ordered Mg0.5Hg0.5O in R-3m (uniaxial [1-100] strain of +2%) was studied in DFT-HSE06, where its atomic volume equals 13.7 Å3/atom.
Zr2CuSb3 in P-4m2 was studied in DFT-r2SCAN, where its enthalpy of formation equals -0.53 eV atom⁻¹.
Within DFT-PBEsol, ScBN2 in R3m is found to have a softest optical mode frequency at q = 0 (negative if unstable) of -123.7 cm-1, an average high-frequency dielectric constant of 7.553, a direction-averaged n(0) of 2.748 and a ne − no of -0.109.
Mn2OSe in I-42d was studied in DFT-HSE06 (remark: not the ground state), where its me* equals 0.15 m_0.
PdRhAs in P4/nmm was studied in HISS, where its atomic volume equals 15.2 Å3/atom.
Within PET-OMAD-S (machine-learned potential), ordered Zn2PI0.5Br0.5 in I-4 is found to have a B0 of 44 GPa.
Within DFT (LDA), CuIr in Pm-3m is found to have a B0 of 290 GPa.
Y2MgF8 in C2/m (+3% strain along [010], no Poisson relaxation) was studied in DFT-r2SCAN, where its static εr equals 9.0.
Ga4BAs5 in I-4m2 was studied in GFN1-xTB (tight binding), where its B0 equals 70 GPa.
Within AM05, Li2KSb in Fm-3m is found to have a B0 of 25 GPa.
Within DFT-PBEsol, NiCo2VTa2 in C2/m is found to have an average DOS within approximately ±0.2 eV of the Fermi level of 1.077 states/eV per atom, a modulus of rigidity (Hill average) of 126.4 GPa, a Young's modulus (Voigt–Reuss–Hill average) of 325.2 GPa, a Poisson's ratio (Voigt–Reuss–Hill average) of 0.286, a longitudinal wave velocity of the polycrystalline aggregate of 5.761 km s⁻¹ and an isotropic aggregate VS of 3.153 km s⁻¹.
Within DFT-HSE06, K6OSI2 in Fm-3m is found to have an enthalpy of formation of -1.30 eV atom⁻¹.
Within DFT-r2SCAN, Ta2WNb3 in Amm2 is found to have a ρ(300 K) of 17.5 μΩ-cm.
Within MS-PBEl, AlAuSe2 in R-3m (in the unit cell of AuAlS2) is found to have a calculated band-gap energy of 1.14 eV.
K2ZnSe2 in Ibam was studied in DFT-r2SCAN (remark: without LO-TO splitting), where its highest-frequency Γ mode without LO–TO splitting equals 223 cm-1.
Within HSEsol+SOC, Rh2Ta in Cmmm ((001) biaxial strain, ε = +1.6%) is found to have a calculated band-gap energy of 0.00 eV.